Computed values

compound; space group; functional; magnetization M [Bohr magnetons per atom]
Ba3Ta4O12; P4/mmm; r²SCAN; 0.00
hexagonal YRu3B2; P6/mmm, No. 191; r²SCAN; 0.00
Ca2Ag2Hg; P4/mbm; r2SCAN+rVV10; 0.00
rhombohedral Ba3Ru2O9; R-3m, No. 166; r²SCAN; 0.00